ErSi (erbium monosilicide) in Pnma | DFT-r2SCAN (remark: 4f moments left out) | magnetic moment: 0.00 μB/atom
Y11Fe12C18 in Pmm2 | DFT-r2SCAN | density: 5.90 g/cm³ | energy above competing phases: 204 meV/atom | cohesive energy: 5.93 eV/atom | states at Fermi level: 0.16 per eV per atom